Q: What does DFT-r2SCAN give for Zr3PbO (Cmcm)?
A: The volume is 18.7 Å³/atom.

Q: What does PET-MAD-S 1.6 (machine-learned potential) give for monoclinic PbLaAgSe3 (P2_1/m, No. 11)?
A: The volume is 28.2 Å³/atom.

Q: What does DFT-PBEsol give for MgAlInSiO6 (R3)?
A: The volume is 9.7 Å³/atom.

Task: estimate the DFT-PBEsol result for tetragonal Ti2CoPt2CuAl2 (P-4m2, No. 115) (remark: not the ground state).
Answer: volume 13.9 Å³/atom

Q: What does optB88-vdW give for Ir2NiSn (P4/mmm)?
A: The volume is 15.3 Å³/atom.

Task: estimate the HSEsol result for TiAu4 (I4/m) (+1% biaxial strain in the (001) plane).
Answer: volume 16.4 Å³/atom

Q: What does PET-OMAD-S (machine-learned potential) give for orthorhombic V3GeC (Cmcm, No. 63)?
A: The volume is 11.7 Å³/atom.

Task: estimate the PET-MAD-S 1.6 (machine-learned potential) result for orthorhombic Ta5C6 (Cmmm, No. 65) (remark: doubtful: the cells may differ in a second way, such as a distortion that only some of them made, so their differences needn't come from the stated change).
Answer: volume 11.8 Å³/atom